Computed values

* HfO2 (hafnia) (Pca21), substitutional Sc on the Hf site (Sc_Hf), charge +1, spin 1, about C1 symmetry, nucleus: O with 2 Hf at 2.03 to 2.13 Å and 1 Sc at 2.13 Å, 2.65 Å from the atom with the most spin: r2SCAN on HSE06 geometries (remark: a lower, rearranged state exists; the electron may be partly the host's own) electric quadrupole interaction constant eQV_zz/h of O-17 -1.15 MHz, net unpaired spin inside the atomic Voronoi polyhedron 0.101 electrons